DFT results

Calculations on an In atom (with a share of the trapped electrons; neighbours O at 2.10, 2.11, 2.11, 2.15 and 2.53 Å; nearest metal In at 2.88 Å; 6.21 Å from the defect) at interstitial H (charge -1; as a hydroxyl; nearest metals Zn at 2.2 Å, In at 2.4 Å, In at 2.6 Å, Ga at 2.7 Å and Zn at 3.2 Å) in a-In–Ga–Zn–O with cation ratio In:Ga:Zn = 4:1:1 with LAK on r2SCAN geometries (remark: such values missed their lab check, which had only other elements; a learned potential made the glass; the structure isn't a minimum in HSE06; metals trap two of the electrons, and in HSE06 such forms are almost never as stable as charge +1; includes a lasting rearrangement of the glass) yield a C_Q (e²qQ/h) of ¹¹⁵In of 216 MHz and an EFG asymmetry parameter η of 0.38.

Calculations on Si3Ge (P-4m2) with Ga on 2.08% of the Ge sites (2.5×10²⁰ cm⁻³) (ordered alloy, periodic array of neutral dopants, at the undoped r2SCAN lattice, no spin-orbit coupling) with r2SCAN meta-GGA (remark: not checked against measurements) yield a hole–dopant scattering potential (rms matrix element × cell volume) for states 0.40 Å⁻¹ apart and 0.08 eV from the band edge of 200 eV Å³.

With scalar-relativistic r2SCAN, we obtain for an isolated neutral B–Zn atom pair (zinc projectile, boron target at rest, energies in the laboratory system, classical scattering by the repulsive branch of the lowest state identified) (remark: not checked against measurements) a Sn at 705 eV of 327 eV Å², a Sn at 2114 eV of 539 eV Å², a Sn at 7048 eV of 809 eV Å² and a Sn at 21144 eV of 971 eV Å².

Calculations on AlB2-type TaB2 in P6/mmm (r2SCAN structure) with GGA-PBEsol yield a ballistic conductance per unit area across the (0001) plane of 1.31 ×10¹⁵ S/m², a ballistic conductance per unit area across the (10-10) plane of 1.29 ×10¹⁵ S/m², a ballistic conductance per unit area across the (11-20) plane of 1.30 ×10¹⁵ S/m² and a ballistic conductance per unit area across the (10-11) plane of 1.29 ×10¹⁵ S/m².